## Ru<sub>2</sub>NbTi [P4/mmm], Ta substitutional on Nb (Ta<sub>Nb</sub>), site fraction 1/8
TM results
remark: doubtful: it includes the strain energy of another functional's geometry
substitution energy: -0.21 eV

## PtPb2 [I4/mcm], Ag substituting for Pb, 1 in 16
r²SCAN+rVV10 results
substitution energy: 0.34 eV

## TiSe2O6 [R3], Sc substituting for Ti, 1 in 4
HSE06+D3(BJ) results
remark: doubtful: it includes the strain energy of another functional's geometry
substitution energy: 1.04 eV

## MnCu<sub>2</sub>SiSe<sub>4</sub> [I-42m], Sb substitutional on Si (Sb<sub>Si</sub>), site fraction 1/4
r²SCAN results
substitution energy: 1.51 eV

## ScF3 [Pm-3m], Cl substituting for F, 1 in 24
DFT-LDA results
remark: doubtful: it includes the strain energy of another functional's geometry
substitution energy: 2.91 eV

## Au13Ag3 [Amm2], Li substituting for Ag (next to 2 Ag and 10 Au), 1 in 6
r²SCAN+SOC results
remark: doubtful: it includes the strain energy of another functional's geometry
substitution energy: -1.10 eV

## Cs2TiP2 [Ibam], V substituting for Ti, 1 in 6
GGA-PBEsol results
substitution energy: 1.07 eV

## CdMgS<sub>2</sub> [P-4m2], Cu substitutional on Mg (Cu<sub>Mg</sub>), site fraction 1/8
HSE results
substitution energy: 3.28 eV